DFT results

Q: What does DFT (r2SCAN) give for the 10 non-hydroxyl O atoms (those within 4 Å of the defect) at interstitial H (charge +1; as a hydroxyl; nearest metals Ga at 2.4 Å, Zn at 2.4 Å, Zn at 2.6 Å, Zn at 2.9 Å and Zn at 3.2 Å) in amorphous InGaZnO4 generated with a cooling rate of 270 K/ps (remark: not checked against measurements; a learned potential made the glass; without the cell's charged background, about 0.2 eV higher per unit of positive charge)?
A: The initial-state ⟨EB(defect) − EB(no defect)⟩ for the O 1s level of the same atoms is 0.12 eV.

Task: estimate the PBEsol on HSE06 geometries result for the model's 68 O atoms bonded to two Si in the amorphous SiO2 in a stack of SiO2 on Si(001) under 1.5% biaxial compression (remark: atoms' shifts narrowly missed their lab check; one small model of the interface).
Answer: mean initial-state O 1s binding energy shift relative to the average in the amorphous SiO2 interior 0.05 eV, min. initial-state O 1s CLS (vs. a-SiO2 interior average) -0.26 eV and maximum O 1s binding-energy shift in the initial-state approximation, referenced to the mean in the amorphous SiO2 interior 0.37 eV

Task: estimate the DFT (r2SCAN) result for the 11 O atoms (those within 4 Å of the defect) at an O vacancy holding one H (charge -1; as H on metal; the missing O was bonded to 2 Ga and 1 Zn; nearest metals Ga at 1.7 Å, Zn at 1.8 Å, Ga at 2.5 Å, Zn at 3.1 Å and Zn at 3.3 Å) in a-Ga-Zn-O (cation ratio Ga:Zn = 1:5) (remark: not checked against measurements; a learned potential made the glass; metals trap two of the electrons, and in HSE06 such forms are almost never as stable as charge +1; without the cell's charged background, about 0.2 eV higher per unit of positive charge).
Answer: initial-state ⟨EB(defect) − EB(no defect)⟩ for the O 1s level of the same atoms -0.33 eV

Q: What does DFT (r2SCAN) give for the 12 O atoms (those within 4 Å of the defect) at an O vacancy (charge +2; the missing O was bonded to 2 In and 1 Ga; nearest metals In at 2.2 Å, Ga at 2.7 Å, Zn at 2.7 Å, In at 2.7 Å and Zn at 3.0 Å) in a-In–Ga–Zn–O with cation ratio In:Ga:Zn = 2:1:1 (remark: not checked against measurements; a learned potential made the glass; without the cell's charged background, about 0.2 eV higher per unit of positive charge)?
A: The initial-state ⟨EB(defect) − EB(no defect)⟩ for the O 1s level of the same atoms is 0.26 eV.

Q: What does DFT (r2SCAN) give for the 102 O atoms in a-In–Ga–Zn–O with cation ratio In:Ga:Zn = 4:1:1 (defect-free, quenched sample 4) (remark: not checked against measurements; a learned potential made the glass)?
A: The mean initial-state O 1s core-level shift (CLS) of the 18 sites with 3 In and 1 Zn nearest neighbours, relative to the mean binding energy of all O sites is -0.02 eV, the site-averaged O 1s binding energy shift ΔEB neglecting final-state effects for the 16 atoms with a first coordination shell of 4 In, relative to the overall O average is 0.08 eV, the initial-state ⟨ΔEB⟩ for O 1s (3 sites coordinated by 1 In, 2 Ga and 1 Zn, relative to ⟨EB⟩ of all O sites) is 0.42 eV and the initial-state ⟨ΔEB⟩ for O 1s (3 sites coordinated by 1 In, 1 Ga and 2 Zn, relative to ⟨EB⟩ of all O sites) is -0.17 eV.

Task: estimate the PBEsol on r2SCAN geometries result for the model's 24 O atoms bonded to two Zr and one Hf in the orthorhombic Hf0.5Zr0.5O2 in a stack of orthorhombic Hf0.5Zr0.5O2 between TiN(111) electrodes (remark: atoms' shifts narrowly missed their lab check; one small model of the interface; the stack's own moments are left out; the shift's zero is unsure by a few tenths of an eV).
Answer: mean initial-state O 1s binding-energy shift (relative to the mean line 3 to 5.5 Å from the metal in the orthorhombic Hf0.5Zr0.5O2) -0.38 eV, lowest initial-state O 1s binding-energy shift (relative to the mean line 3 to 5.5 Å from the metal in the orthorhombic Hf0.5Zr0.5O2) -0.54 eV and highest initial-state O 1s binding-energy shift (relative to the mean line 3 to 5.5 Å from the metal in the orthorhombic Hf0.5Zr0.5O2) -0.22 eV

Task: estimate the DFT (r2SCAN) result for the 13 O atoms (those within 4 Å of the defect) at an O vacancy holding one H (charge +1; as H on metal; the missing O was bonded to 1 In, 1 Ga and 1 Zn; nearest metals Zn at 1.7 Å, Ga at 2.0 Å, In at 2.6 Å, Ga at 3.1 Å and Ga at 3.2 Å) in a-In–Ga–Zn–O with cation ratio In:Ga:Zn = 1:3:2 (remark: not checked against measurements; a learned potential made the glass; without the cell's charged background, about 0.2 eV higher per unit of positive charge).
Answer: initial-state ⟨EB(defect) − EB(no defect)⟩ for the O 1s level of the same atoms 0.17 eV

Q: What does DFT (r2SCAN) give for the 11 O atoms (those within 4 Å of the defect) at an O vacancy (charge 0; the missing O was bonded to 3 Ga; nearest metals Ga at 1.5 Å, Ga at 1.7 Å, Ga at 2.5 Å, In at 3.0 Å and Ga at 3.3 Å) in a-In-Ga-O (cation ratio In:Ga = 1:1) (remark: not checked against measurements; a learned potential made the glass)?
A: The initial-state ⟨EB(defect) − EB(no defect)⟩ for the O 1s level of the same atoms is 0.05 eV.